First-principles data

r2SCAN+rVV10 predicts that trigonal GaSCl [P3m1, no. 156] has a volume of 23 Å³/atom.